Simulation summary

Nb10MoW [C2/m]
functional: PBEsol
average distance from Mo to its 8 nearest neighbors: 2.801 Å
average distance from W to its 8 nearest neighbors: 2.808 Å

ordered Mo1.5W0.5S3 [Pm]
functional: r²SCAN
average distance from Mo to its 8 nearest neighbors: 2.570 Å
average distance from W to its 8 nearest neighbors: 2.535 Å

ordered NbMo3.5W2.5 [Pm]
functional: r²SCAN
average distance from Mo to its 8 nearest neighbors: 2.750 Å
average distance from W to its 8 nearest neighbors: 2.753 Å

Mo4WAl [C2/m]
functional: r²SCAN
average distance from Mo to its 8 nearest neighbors: 2.709 Å

Mo2TiSe3Te3 [Cm]
functional: r2SCAN+rVV10
average distance from Mo to its 8 nearest neighbors: 2.704 Å